Simulation summary

compound; symmetry; system; theory; upper cut-off frequency enclosing 50% of the integrated spectral thermal conductivity κ(ω) for 100 nm grains [cm-1]; upper cut-off frequency enclosing 90% of the integrated spectral thermal conductivity κ(ω) for 100 nm grains [cm-1]
CeRu4As12; Im-3; 600 K; r2SCAN; 92; 189
GaSe2; P-1; at 300 K; r²SCAN+rVV10; 52; 113